Simulation summary

[transition-state theory on PBEsol] a single Ru adatom on one layer of pseudomorphic Ni on Cu(100) (remark: not checked against measurements; the adatom is metastable, as it's lower once it enters or rearranges the surface; the added element's arrangement is assumed; the prefactor is assumed, and may be tenfold off): atomic exchange rate per path, adatom with surface atom, at 25 °C = 46000 s⁻¹, atomic exchange rate per path, adatom with surface atom, at 100 °C = 1.8e+06 s⁻¹, atomic exchange rate per path, adatom with surface atom, at 250 °C = 1.2e+08 s⁻¹, atomic exchange rate per path, adatom with surface atom, at 400 °C = 1.2e+09 s⁻¹
[transition-state theory on PBEsol with r²SCAN+rVV10's prefactor] a single Cu adatom on two layers of pseudomorphic Pd on Mo(110) (remark: not checked against measurements; the adatom is partly embedded, or the surface buckles under it; probably depends on the cell's size; the added element's arrangement is assumed; the prefactor is assumed, and may be tenfold off): atomic exchange rate per path, adatom with surface atom, at 25 °C = 0.00058 s⁻¹, atomic exchange rate per path, adatom with surface atom, at 100 °C = 0.87 s⁻¹, atomic exchange rate per path, adatom with surface atom, at 250 °C = 3600 s⁻¹, atomic exchange rate per path, adatom with surface atom, at 400 °C = 370000 s⁻¹
[transition-state theory on RPBE with r²SCAN+rVV10's prefactor] single Mo adatom on Ta(110) with 0.25 ML Ag substituted into the top layer (remark: not checked against measurements; the added element's arrangement is assumed; the prefactor is assumed, and may be tenfold off): atomic exchange rate per path, adatom with surface atom, at 25 °C = 210000 s⁻¹, atomic exchange rate per path, adatom with surface atom, at 100 °C = 6.7e+06 s⁻¹, atomic exchange rate per path, adatom with surface atom, at 250 °C = 3.5e+08 s⁻¹, atomic exchange rate per path, adatom with surface atom, at 400 °C = 3.2e+09 s⁻¹
[transition-state theory on r²SCAN+rVV10 with PBEsol's prefactor] a single Ru adatom on Ru(0001) with Ge in a quarter of its top layer (remark: not checked against measurements; the slab's magnetism may be an artefact; the added element's arrangement is assumed; the prefactor is assumed, and may be tenfold off): atomic exchange rate per path, adatom with surface atom, at 25 °C = 0.046 s⁻¹, atomic exchange rate per path, adatom with surface atom, at 100 °C = 29 s⁻¹, atomic exchange rate per path, adatom with surface atom, at 250 °C = 46000 s⁻¹, atomic exchange rate per path, adatom with surface atom, at 400 °C = 2.7e+06 s⁻¹
[transition-state theory on r²SCAN+rVV10] one Cu adatom on surface-alloyed W(110) (top-layer atomic ratio Cu:W = 1:3) (remark: not checked against measurements; the added element's arrangement is assumed; the prefactor is assumed, and may be tenfold off): atomic exchange rate per path, adatom with surface atom, at 25 °C = 0.020 s⁻¹, atomic exchange rate per path, adatom with surface atom, at 100 °C = 14 s⁻¹, atomic exchange rate per path, adatom with surface atom, at 250 °C = 23000 s⁻¹, atomic exchange rate per path, adatom with surface atom, at 400 °C = 1.4e+06 s⁻¹